{"compound": "Al₂SSe₂", "space_group": "I4₁md", "system": "-3.6% uniaxial deformation along [110]", "method": "HSE06 hybrid DFT", "atomic volume [Å³ per atom]": 27.2}
{"compound": "RuAg₂O₂F₄", "space_group": "C2/m", "method": "GGA-PBEsol", "atomic volume [Å³ per atom]": 15.6}